Simulation summary

formula  system  functional  remark  infrared band strength per cell, summed over the two in-plane axes [km/mol]
Si(110) covered with hydrogen except at the reacting site  band of the Si-H stretch of SiH bonded to three Si (3 modes per cell) at the reacting site before the step SiH2Cl* → SiH* + HCl(g) (at two bonded surface atoms (Si-SiH2Cl and Si-H)), simulation cell of 1.3 nm²  PBEsol  not checked against measurements; rough, from few k-points  270
amorphous SiO$_{2}$ with 4.1 OH/nm²  band of the O-H stretch of hydrogen-bonded OH bonded to Si (the lower in wavenumber of 2 such; one mode per cell) at the reacting site after the step O-H* + SiMe3Cl → O-SiMe3* + HCl, simulation cell of 1.5 nm²  PBEsol  not checked against measurements; one small patch, and a learned potential made the glass; the product may have lower forms; rough, from few k-points  2600